Calculated properties

DFT-PBEsol predicts that Pt4PaY (I4mm) has a room-temperature resistivity of 11.1 uOhm cm.
r2SCAN, from the Fermi surface predicts that In4Hf3 (P4/mbm) has an average unscreened plasma frequency of 2.18 eV.